Computed values

r²SCAN run on Al3CuIrRhHf3 [P-6] finished: imaginary dielectric function ε2 (interband only) at 0.5 eV = 10, imaginary dielectric function ε2 (interband only) at 0.75 eV = 20, imaginary dielectric function ε2 (interband only) at 1 eV = 40, imaginary dielectric function ε2 (interband only) at 1.25 eV = 45, imaginary dielectric function ε2 (interband only) at 1.5 eV = 33, imaginary dielectric function ε2 (interband only) at 2 eV = 23